DFT results

DFT (PBEsol) predicts that Ga3AlN4 (P3m1) (at 5 GPa) has a lattice constant a of 3.138 angstrom, a unit cell dimension c of 10.20 angstrom, a mass density of 5.580 g/cm^3, a ⟨dNN⟩ of 1.909 angstrom, a minimum first-shell coordination distance d_min of Al of 1.881 angstrom and a distance from aluminum to the furthest atom in its first coordination sphere of 1.899 angstrom.

DFT (PBEsol) gives monoclinic Al6ScC2Te2 (Pm, no. 6) (in the ScRh6C2Te2 lattice) a near-Fermi-level density of states (DOS, window half-width ≈ 0.4 eV) of 0.285 states/eV per atom.

DFT (PBEsol) predicts that CoPdNi (P3m1) (-3% biaxial strain in the (11-20) plane) has a mean atomic volume of 11.6 Å³/atom.

PET-OMat-S (machine-learned potential) predicts that tetragonal Na3AsSe4 (P-421c, no. 114) (biaxial ε∥ = +1.5%, (001) plane) has a strain energy of 1.188 meV atom⁻¹ and an average of the two in-plane principal stresses (tension taken as positive) of 0.483 GPa.

MACE-MPA-0 (machine-learned potential) predicts that monoclinic NiPt5Co2Si8 (Cm, no. 8) (remark: without LO-TO splitting) has an ω_max(Γ) of 400 cm⁻¹.

rigid-ion Morse (force field) gives tetragonal TiBa3O5 (I4/mcm, no. 140) (remark: without LO-TO splitting) an ω_max(Γ) of 817 cm⁻¹.

RPBE predicts that monoclinic Ge2Bi2Te5 (Cm, no. 8) (remark: doubtful: the gap is so narrow that the bands may be inverted) has an average electron effective mass of 0.10 m₀.

GLLB-SC predicts that CdZnSSe (Pmm2) (+1.6% biaxial strain in the (001) plane) has an average electron effective mass of 0.13 m₀.

SevenNet-0 (machine-learned potential) predicts that hexagonal AgKO (P63/mmc, no. 194) (remark: without LO-TO splitting) has an ω_max(Γ) of 186 cm⁻¹.

EAM (force field) predicts that CoAu2Ag (Pmm2) (+1.5% biaxial strain in the (001) plane) has a mean atomic volume of 15.7 Å³/atom.

DFT (PBEsol) gives trigonal AlGaInN3 (P3m1, no. 156) ([0001] axis strained uniaxially by +2.4%) a strain energy of 6.316 meV atom⁻¹ and an axial stress under uniaxial loading (tensile positive) of 7.021 GPa.

DFT (r2SCAN) predicts that rhombohedral Nb5ZrN6 (R32, no. 155) (biaxial ε∥ = +4.5%, (10-10) plane) has a strain energy of 81.61 meV atom⁻¹ and an average of the two in-plane principal stresses (tension taken as positive) of 25.21 GPa.

GLLB-SC predicts that orthorhombic titanium(IV) oxide (TiO2) (Pnma, no. 62) (biaxial ε∥ = -3%, (001) plane) has a calculated VBM–CBM gap of 5.46 eV. Experimentally, TiO2 (TiO2(B)) has a band gap of 3.0 eV (n-type).

DFT (PBEsol) predicts that Li2MgGeO4 (C2/m) has a K0 of 113 GPa.

PET-OMAD-S (machine-learned potential) predicts that GaTa (P63/mmc) has a mean atomic volume of 21.6 Å³/atom.

PBE0 predicts that trigonal Ga3InSe2S2 (P3m1, no. 156) (biaxial ε∥ = -0.75%, (0001) plane) has a calculated minimum direct band gap of 2.681 eV.

DFT (PBEsol) gives a sheet of Sb4Se3Te3 (biaxial strain ε∥ = +1.5%) an ionization potential (IP) of 5.26 eV.

DFT (LDA) predicts that tetragonal ditantalum pentoxide (Ta2O5) (I4/mmm, no. 139) (remark: doubtful: it includes the strain energy of another functional's geometry) has a total energy with respect to the Cm structure of 169.7 meV atom⁻¹.

DFT (PBE) predicts that In3ScAl2N6 (P31m) (-2.4% uniaxial strain along [11-20]) (remark: doubtful) has a ⟨ε∞⟩ of 6.470 and a polarization-averaged long-wavelength refractive index of 2.544.

DFT (r2SCAN) gives tetragonal AlScN2 (P4/mmm, no. 123) a calculated VBM–CBM gap of 1.16 eV.

DFT (r2SCAN) predicts that monoclinic ZrHfSi2O8 (Cm, no. 8) has an avg. NN distance at the Si site (5 neighbors) of 1.792 angstrom.

DFT (PBE) predicts that tetragonal TiHfPb2O6 (P4mm, no. 99) has a hole effective mass (harmonic mean over directions) of 0.540 m₀.

r²SCAN+rVV10 predicts that orthorhombic silver iron oxide (AgFeO2) (Cmcm, no. 63) (+3% [100] uniaxial strain, lateral dimensions fixed) has a magnetic moment of 0.00 Bohr magnetons per atom.

GW (G0W0@PBE) gives orthorhombic GeSiO4 (Cmmm, no. 65) ((001) plane strained biaxially by +1.5%, remaining dimensions unchanged) a calculated minimum direct band gap of 4.534 eV.